Task: estimate the r²SCAN result for a Ru_Ti center in ReO3-type F3Ti (1 in every 8 substituted).
Answer: DOS within ~0.4 eV of E_F 0.356 states/eV per atom, spin polarization near the Fermi level 98.68 %, total magnetic moment per cell 6 Bohr magnetons and maximum local spin moment 0.816 Bohr magnetons

Q: What does HISS give for tetragonal Au8Ti (I4/mmm)?
A: The DOS within ~0.4 eV of E_F is 0.444 states/eV per atom.

Q: What does PBEsol give for the (11-20) face of rhombohedral CSi7Sn2 (R3m) (thickness t = 7.7 Å)?
A: The E_surf is 1.24 J m⁻².

Q: What does r2SCAN+D3(BJ)-ATM give for a Cu_Si center (site 5 of 8) in 24R-CSi (R3m) (with 3.12% copper) (remark: doubtful: the moment doesn't fit the electron count, so bands are partly filled on this k-mesh)?
A: The total magnetic moment per cell is 1.625 Bohr magnetons and the maximum local spin moment is 0.329 Bohr magnetons.

Task: estimate the HSE06 result for orthorhombic FeSbTe (Pnma) (remark: not the ground state; doubtful: it relaxed to a cell whose proportions differ from the given one's by over 8%).
Answer: volume per atom 30.2 Å3/atom

Task: estimate the r2SCAN+SOC result for a P_Te center in trigonal RuSc6Te2 (P31m) (1 in every 6 substituted) (remark: doubtful: it includes the strain energy of another functional's geometry).
Answer: substitution energy -0.46 eV

Q: What does PBEsol give for a neutral Li_i center in orthorhombic As2Ni4Sb2Zr3 (Fmm2) (33-atom supercell)?
A: The calculated widest DOS gap near the Fermi level E_F is 0.481 eV and the calculated ε(lowest unoccupied) − ε(highest occupied) is 0.000 eV.

Task: estimate the rVV10 result for a free-standing 2D crystal of triclinic Bi3S2Sb3Te7 (P1) (layer number N = 1) (remark: doubtful).
Answer: E_vac − E_CBM 4.46 eV

Task: estimate the vdW-DF result for orthorhombic OPb (Pnma) (remark: doubtful).
Answer: m_h* (harmonic average over directions) 1.548 m₀

Q: What does r²SCAN give for a Cd_Zn center (4-fold site) in tetragonal AgGa4Y2Zn3 (P-4m2) (1 in every 12 substituted)?
A: The unit-cell parameter a is 4.136 Å, the c is 10.82 Å, the average distance from the dopant site to its 4 nearest neighbors is 2.672 Å and the relative change in volume per atom is 0.937 %.

Task: estimate the PET-OMat-S (machine-learned potential) result for the (100) face of orthorhombic Ni5V (Cmmm) (thickness t = 5.2 Å).
Answer: E_surf 2.62 J m⁻²

Q: What does PBEsol give for a N_O center (next to 1 Ga and 1 Si) in langasite-type Ca3Ga3O14Si2Ta (1 in every 28 substituted)?
A: The substitution energy is 5.17 eV.

Task: estimate the PBEsol result for Tl2GeF6 (Fm-3m).
Answer: m_h* (harmonic average over directions) 1.223 m₀, Hill-averaged shear modulus G_H 6.59 GPa, Hill-averaged Young's modulus 18.04 GPa, elastic tensor component C11 31.54 GPa and elastic tensor component C12 18.45 GPa

Q: What does r2SCAN+SOC give for orthorhombic I3Tl (Pnma) (remark: doubtful: it includes the strain energy of another functional's geometry)?
A: The ΔE_f is -0.52 eV/atom.

Q: What does r²SCAN give for the (010) surface of InAl2P3 (Cc) (11.9 Å film)?
A: The calculated E_gap is 1.69 eV.

Q: What does r²SCAN give for the (100) face of tetragonal Co2IrPt (P4/nmm) (thickness t = 7.4 Å) (remark: doubtful: it includes the strain energy of another functional's geometry)?
A: The E_surf is 2.32 J m⁻².

Q: What does r2SCAN+SOC give for a neutral Si_Ge center (site 1 of 7) in monoclinic ordered Sn0.1875Ge0.4375Si0.375 (Cm) (48-atom cell, chemical potentials of the pure elements) (remark: doubtful: it includes the strain energy of another functional's geometry)?
A: The formation enthalpy is 0.08 eV.

Q: What does PET-OMAD-S (machine-learned potential) give for the (110) face of tetragonal Ag3CuLa4 (P4/mmm) (thickness t = 13.1 Å)?
A: The E_surf is 0.71 J m⁻².

Q: What does PBEsol+DMFT give for a thin (010)-oriented layer of IrNiO4 (thickness ≈ 12 Å, indexed as {110} in the underlying tetragonal cell)?
A: The largest long-lived d-shell local moment in the paramagnetic state is 1.320 Bohr magnetons and the largest equal-time local magnetic moment of any d shell is 1.630 Bohr magnetons.

Q: What does HSE06 give for a Ca_Sr center in monoclinic AsPd2PtSr (C2/m) (1 in every 6 substituted)?
A: The substitution energy is 0.03 eV.

Task: estimate the r2SCAN+SOC result for rhombohedral S3Sr4 (R-3m) (remark: doubtful: it includes the strain energy of another functional's geometry).
Answer: ΔE_f -2.09 eV/atom

Q: What does r²SCAN give for the (110) face of cubic F2Hg (Fm-3m) (thickness t = 15.7 Å)?
A: The ionization potential is 7.62 eV.

Q: What does LDA give for the (100) face of monoclinic BaTe4U (C2/m) (thickness t = 18.4 Å) (remark: doubtful: it includes the strain energy of another functional's geometry)?
A: The E_surf is 0.51 J m⁻².

Task: estimate the PBEsol result for a Li_Na center in monoclinic NaO7P2Y (P21) (1 in every 4 substituted).
Answer: substitution energy 0.02 eV

Q: What does HSE06 give for a Cl_S center in rhombohedral AcCsS2 (R-3m) (1 in every 14 substituted) (remark: doubtful)?
A: The total magnetic moment per cell is 0.249 Bohr magnetons and the maximum local spin moment is 0.013 Bohr magnetons.

Q: What does HSE06 give for a N_O center (4-fold site) in rhombohedral BiO12Y6 (R-3) (with 8.33% nitrogen)?
A: The DOS within ~0.4 eV of E_F is 0.000 states/eV per atom.

Task: estimate the rVV10 result for a neutral V_S center (site 3 of 7) in monoclinic S7SeSn3Zr (Pm) (36-atom cell, chemical potentials of the pure elements).
Answer: formation enthalpy 1.38 eV

Task: estimate the r²SCAN result for the (001) surface of TiIrGe (Pnma) (11.0 Å film).
Answer: mean nearest-neighbour distance 2.520 Å, separation of the film's two opposite outermost atomic planes 9.861 Å and smallest interatomic separation 2.405 Å

Task: estimate the PBEsol result for a neutral Ba vacancy (12-fold site) in Ba2CaAu (R3m) (28-atom cell, from the pure elements).
Answer: formation enthalpy 0.94 eV

Task: estimate the mBEEF result for the (001) surface of NiV2O6 (C2/c) (8.0 Å film).
Answer: magnetic moment per atom 0.22 μ_B/atom

Task: estimate the r²SCAN result for orthorhombic PPdTi (Pnma) (remark: doubtful: it includes the strain energy of another functional's geometry).
Answer: ΔE_f -0.96 eV/atom

Task: estimate the LDA result for a K_Ba center in tetragonal Ba6O8Zr (I4/mmm) (1 in every 12 substituted) (remark: doubtful).
Answer: total magnetic moment per cell 0.456 Bohr magnetons and maximum local spin moment 0.037 Bohr magnetons